{"formula": "O6ScTi2Y", "sg": "R32", "case": "under an applied pressure of 4.5 GPa", "xc": "WC", "D(E) averaged from about 0.2 eV below to about 0.2 eV above EF [states/eV per atom]": 0.424, "spin polarization ratio near the Fermi energy [%]": 62.62, "largest local magnetic moment (spin contribution) [Bohr magnetons]": 0.578}